Simulation summary

Within HSE06 on r2SCAN geometries, an O atom (bonded to 2 In and 2 Zn at 1.97 to 2.23 Å) in low-density amorphous structure of InGaZnO4 at 4.75 grams per cubic centimetre (pristine, quenched model 2) (remark: such values missed their lab check; a learned potential made the glass) is found to have an electric quadrupole coupling constant C_Q of the O-17 nucleus of 4.60 MHz.